{"compound": "(1 1 0)-oriented ZnCu2Zr surface", "space_group": "Fm-3m", "system": "10.8 Å film", "method": "WC", "mean density of states in a window of roughly ±0.2 eV centred on EF [states/eV per atom]": 0.474}
{"compound": "CoPtNi3", "space_group": "R3m", "system": "(11-20) surface, 7.7 Å film", "method": "MVS", "mean density of states in a window of roughly ±0.2 eV centred on EF [states/eV per atom]": 1.352, "near-EF spin polarization [%]": -76.66, "highest spin moment of any atom [μ_B]": 2.089}
{"compound": "Zn4Cu2Y3", "system": "(001)-cut slab, about 8 Å thick (on the ordered crystal's own axes), with Lu for the outermost Y", "method": "LDA", "mean density of states in a window of roughly ±0.2 eV centred on EF [states/eV per atom]": 0.899}
{"compound": "(10-10)-oriented Al3CoLa3Si2 surface", "space_group": "P-62m", "system": "12.2 Å film", "method": "PBEsol", "mean density of states in a window of roughly ±0.2 eV centred on EF [states/eV per atom]": 0.601}
{"compound": "(1 0 0)-oriented Al8Mo2W surface", "space_group": "C2/m", "system": "13.5 Å film", "method": "PBEsol", "mean density of states in a window of roughly ±0.2 eV centred on EF [states/eV per atom]": 0.492}
{"compound": "BaSr4Zn", "space_group": "P4/mmm", "method": "LDA", "mean density of states in a window of roughly ±0.2 eV centred on EF [states/eV per atom]": 1.032, "elastic tensor component C11 [GPa]": 46.78, "elastic tensor component C12 [GPa]": 6.99, "elastic tensor component C13 [GPa]": 18.84, "elastic tensor component C33 [GPa]": 28.32, "elastic tensor component C44 [GPa]": 16.27}
{"compound": "(11-20)-oriented CoFe2Mn2 surface", "space_group": "R3m", "system": "3.6 Å film", "method": "PBEsol", "remark": "doubtful", "mean density of states in a window of roughly ±0.2 eV centred on EF [states/eV per atom]": 1.036, "near-EF spin polarization [%]": -33.18, "highest spin moment of any atom [μ_B]": 3.233}
{"compound": "Hf2Mo3Si4", "space_group": "P21/c", "system": "(010) surface, 6.7 Å film", "method": "rev-vdW-DF2", "mean density of states in a window of roughly ±0.2 eV centred on EF [states/eV per atom]": 0.552}
{"compound": "Ir8Mo", "system": "(100)-cut slab, about 8 Å thick ({110} on the underlying cubic axes)", "method": "SOGGA", "mean density of states in a window of roughly ±0.2 eV centred on EF [states/eV per atom]": 1.048}
{"compound": "ZnRhHf2", "system": "(110)-cut slab, about 9 Å thick", "method": "PBEsol", "mean density of states in a window of roughly ±0.2 eV centred on EF [states/eV per atom]": 0.799}
{"compound": "(1 1 0)-oriented ordered Hf0.4Zr0.4Ti0.2N surface", "space_group": "I4mm", "system": "9.0 Å film", "method": "PBEsol", "mean density of states in a window of roughly ±0.2 eV centred on EF [states/eV per atom]": 0.427}
{"compound": "Mn2Ga2Si", "space_group": "P-3m1", "method": "MS-B86bl", "mean density of states in a window of roughly ±0.2 eV centred on EF [states/eV per atom]": 0.481, "near-EF spin polarization [%]": -11.10, "highest spin moment of any atom [μ_B]": 2.305}
{"compound": "GaTi2N MAX phase", "method": "N12", "mean density of states in a window of roughly ±0.2 eV centred on EF [states/eV per atom]": 0.445}
{"compound": "(0 0 1)-oriented CoZr3Ge2 surface", "space_group": "Pnma", "system": "10.4 Å film", "method": "HSEsol", "mean density of states in a window of roughly ±0.2 eV centred on EF [states/eV per atom]": 0.551}
{"compound": "(1 0 1)-oriented Co2CaAs2 surface", "space_group": "I4/mmm", "system": "11.0 Å film", "method": "vdW-DF-cx", "mean density of states in a window of roughly ±0.2 eV centred on EF [states/eV per atom]": 0.705, "near-EF spin polarization [%]": 7.14, "highest spin moment of any atom [μ_B]": 0.175}
{"compound": "(1 0 0)-oriented Nb2TaGe2 surface", "space_group": "P4/mbm", "system": "10.2 Å film", "method": "HSE06", "mean density of states in a window of roughly ±0.2 eV centred on EF [states/eV per atom]": 0.394}
{"compound": "CuBiO3", "space_group": "Pnma", "system": "(100) surface, 9.9 Å film", "method": "HSE06", "mean density of states in a window of roughly ±0.2 eV centred on EF [states/eV per atom]": 0.303}
{"compound": "(10-10)-oriented In2Sc3Mg surface", "space_group": "P-3m1", "system": "8.6 Å film", "method": "HSE06", "mean density of states in a window of roughly ±0.2 eV centred on EF [states/eV per atom]": 0.690}
{"compound": "(1 1 0)-oriented ordered W0.625Mo0.375 surface", "space_group": "P4/mmm", "system": "4.4 Å film", "method": "HSE12s", "remark": "doubtful", "mean density of states in a window of roughly ±0.2 eV centred on EF [states/eV per atom]": 0.651}
{"compound": "ZrGa2Al3", "system": "(001) film, about 12 Å thick (on the ordered crystal's own axes), with In for the outermost Al", "method": "N12", "mean density of states in a window of roughly ±0.2 eV centred on EF [states/eV per atom]": 0.365}
{"compound": "LaScAl2", "space_group": "P4/mmm", "system": "(110) surface, 7.5 Å film", "method": "HSE06", "mean density of states in a window of roughly ±0.2 eV centred on EF [states/eV per atom]": 0.793}
{"compound": "(10-10)-oriented FeV3Hf2 surface", "space_group": "P63/mmc", "system": "13.3 Å film", "method": "r2SCAN", "mean density of states in a window of roughly ±0.2 eV centred on EF [states/eV per atom]": 0.889}
{"compound": "(11-20)-oriented ordered Ag3In0.5Al0.5 surface", "space_group": "R-3", "system": "3.8 Å film", "method": "r2SCAN", "mean density of states in a window of roughly ±0.2 eV centred on EF [states/eV per atom]": 0.405}
{"compound": "(1 0 0)-oriented ZrNi2Ge2 surface", "space_group": "I4/mmm", "system": "7.6 Å film", "method": "r2SCAN", "mean density of states in a window of roughly ±0.2 eV centred on EF [states/eV per atom]": 0.896}